DFT results

We ran optB88-vdW//rev-vdW-DF2 on SiHF2(ads) → SiHF(ads) + F(ads) on the Ru(0001) surface (remark: the same calculation in rev-vdW-DF2 missed its lab check; further bonds break past the saddle) and found that its activation barrier from the adsorbed reactant is 1.16 eV. When the dissociation of adsorbed cyclo[CH(O)CHCHCHCHCH] into adsorbed C6H6 and O on the Mo(111) surface is calculated with optB88-vdW//rev-vdW-DF2 (remark: the same calculation in rev-vdW-DF2 missed its lab check), the activation barrier from the adsorbed reactant is 0.23 eV. When CH2CHCH(ads) → CHCHCH(ads) + H(ads) on the Rh(211) surface is calculated with r2SCAN+rVV10//rev-vdW-DF2 (remark: the same calculation in rev-vdW-DF2 missed its lab check; the slab's lower magnetic state isn't used), the activation barrier from the adsorbed reactant is 0.40 eV. When the reaction Ir(acac)(CO)2* → Ir(CH3C(O)CC(CH3)O)(CO)2* + H* on Ir(211) (acac: acetylacetonate) is calculated with RPBE//rev-vdW-DF2, the activation barrier from the adsorbed reactant is 0.93 eV and the energy of the transition state relative to the gas-phase reactant is -1.04 eV. When the reaction CH3CH(CH3)NC(CH3)NC(CH3)2O* → CH3CH(CH3)NC(CH3)NC(CH3)CH3* + O* on Cu(111) is calculated with rev-vdW-DF2 (remark: this method missed its lab check; the top lies below the separated reactants or products), the activation barrier from the adsorbed reactant is 0.88 eV.